DFT results

fluorinated β-Ga2O3(010), with 11.6 F per nm², top Ga atom (originally bonded to 3 F and 2 O) carrying 1 Me2amd (the surface has 1 F fewer; Me2amd = N,N'-dimethylacetamidinate), 1.37 nm² cell by r²SCAN+rVV10 (remark: the surface is metastable, as it has a lower form) -> q_Bader(Ga) 2.05 e, summed ligand Bader charge -0.36 e, Δz(Ga), outward positive 0.20 Å, bond length from the Ga atom to its nearest bonded surface atom 1.88 Å, CN of Ga to the surface (remaining bonds, excluding ligands) 5
GaF3(01-12) at its fivefold site, top Ga atom (originally bonded to 5 F) carrying 1 I (the surface has 1 F fewer), 2.01 nm² cell by r²SCAN+rVV10 (remark: a state may be metastable) -> q_Bader(Ga) 2.10 e, Δz(Ga), outward positive 0.17 Å, bond length from the Ga atom to its nearest bonded surface atom 1.88 Å, CN of Ga to the surface (remaining bonds, excluding ligands) 5